First-principles data

formula  space group  case  functional  remark  result
Zr2Co2Al  P4/mbm  -  PBEsol+DMFT  -  highest long-lived on-site d-electron moment in the paramagnetic (PM) phase 0.192 Bohr magnetons; largest instantaneous d-electron local moment 1.428 Bohr magnetons; quasiparticle mass renormalisation 1.250
NaZnAsO4  I-4  substitutional mercury on the zinc site (HgZn), 1/5 substitution  r2SCAN meta-GGA  -  theoretical largest energy gap near the Fermi level 3.047 eV; theoretical energy of the lowest unoccupied state relative to the highest occupied state 3.047 eV
Cd8SSe3Te4  P3m1  As substituting for Se (site 2 of 3), 1 in 9  HSE06 hybrid DFT  doubtful: it includes the strain energy of another functional's geometry  substitution energy 2.26 eV
Rb3As2  C2/c  (110) surface, 12.6 Å film  HSE06 hybrid DFT  -  WF 1.86 eV